DFT results

monoclinic Y₂Sc₂InN₅ (space group C2/m, No. 12), (100) slab, 19.2 Å thick by hybrid DFT (HSE06) -> valence band maximum below the vacuum level 3.11 eV
MgLa2TiO6 (space group P21/c), (010) surface, 11.3 Å film by DFT (PBE) -> valence band maximum below the vacuum level 5.68 eV
tetragonal ordered Ti₀.₅Zr₀.₅O₂ (space group P-42₁m, No. 113), (100) slab, 7.2 Å thick by vdW-DF-cx -> valence band maximum below the vacuum level 7.31 eV
PbSiAs2 (space group R3m), sheet, 1 layer by DFT (LDA) (remark: doubtful) -> valence band maximum below the vacuum level 3.91 eV